orthorhombic Zr3Cu4Si4 in Immm by r²SCAN -> density ρ 6.51 g cm⁻³, decomposition energy (negative if stable) -7 meV/atom, cohesive energy per atom 5.28 eV/atom, Fermi-level density of states 0.43 per eV per atom
tetragonal CeCoGe in P4/nmm by r²SCAN -> density ρ 7.68 g cm⁻³, decomposition energy (negative if stable) 9 meV/atom, cohesive energy per atom 4.78 eV/atom, Fermi-level density of states 1.23 per eV per atom
Ca8La8Mn7Fe8HfO48 in P1 by r2SCAN+U -> density ρ 5.80 g cm⁻³, decomposition energy (negative if stable) 9 meV/atom
triclinic Ga11TiSe30 in P1 by r2SCAN+rVV10 -> density ρ 5.01 g cm⁻³, decomposition energy (negative if stable) 54 meV/atom, cohesive energy per atom 3.33 eV/atom
triclinic Li4FeNbW2O12 in P1 by r²SCAN -> density ρ 5.97 g cm⁻³, decomposition energy (negative if stable) 32 meV/atom, cohesive energy per atom 5.76 eV/atom
triclinic AgSn12Si16P3 in P1 by r²SCAN -> density ρ 4.30 g cm⁻³, decomposition energy (negative if stable) 176 meV/atom, cohesive energy per atom 3.82 eV/atom
rhombohedral CsYS2 in R-3m by r2SCAN+rVV10 -> density ρ 4.14 g cm⁻³, decomposition energy (negative if stable) -109 meV/atom, cohesive energy per atom 5.00 eV/atom
monoclinic Ag2Au8In in C2/m by r²SCAN -> density ρ 15.37 g cm⁻³, decomposition energy (negative if stable) 32 meV/atom, cohesive energy per atom 3.26 eV/atom, Fermi-level density of states 0.27 per eV per atom
orthorhombic BiCu3S4 in Pmn21 by r²SCAN -> density ρ 5.44 g cm⁻³, decomposition energy (negative if stable) 39 meV/atom, cohesive energy per atom 3.51 eV/atom, Fermi-level density of states 0.78 per eV per atom
triclinic ordered GaSe0.5S2.5 in P1 by r2SCAN+rVV10 -> density ρ 3.24 g cm⁻³, decomposition energy (negative if stable) 169 meV/atom, cohesive energy per atom 3.36 eV/atom
tetragonal Cu2AlBS4 in I-4 by r²SCAN -> density ρ 3.77 g cm⁻³, decomposition energy (negative if stable) 12 meV/atom, cohesive energy per atom 4.37 eV/atom
monoclinic gadolinium molybdate (Gd2Mo3O12) in C2/c by r2SCAN+U -> density ρ 5.63 g cm⁻³, decomposition energy (negative if stable) -20 meV/atom; vs observed: Gd2Mo3O12 (phase not stated): density = 4.58 g/cm³ (single crystal)